DFT-r2SCAN gives Mg2CdO3 (magnesium cadmium oxide) in Cc, #9 (at 600 K) a wavenumber below which modes carry 50% of the heat in a polycrystal with 100 nm grains of 70 1/cm and a wavenumber below which modes carry 90% of the heat in a polycrystal with 100 nm grains of 287 1/cm. DFT-r2SCAN gives CoGa2S4 (cobalt gallium sulfide) in I-42m, #121 (at 300 K) a wavenumber below which modes carry 50% of the heat in a polycrystal with 100 nm grains of 74 1/cm and a wavenumber below which modes carry 90% of the heat in a polycrystal with 100 nm grains of 128 1/cm. DFT-r2SCAN predicts that MnP-type ZrTe (at 600 K) has a wavenumber below which modes carry 50% of the heat in a polycrystal with 100 nm grains of 71 1/cm and a wavenumber below which modes carry 90% of the heat in a polycrystal with 100 nm grains of 131 1/cm. DFT-r2SCAN gives LiScO2 (lithium scandium oxide) in I41/amd, #141 (at 300 K) a wavenumber below which modes carry 50% of the heat in a polycrystal with 100 nm grains of 132 1/cm and a wavenumber below which modes carry 90% of the heat in a polycrystal with 100 nm grains of 446 1/cm.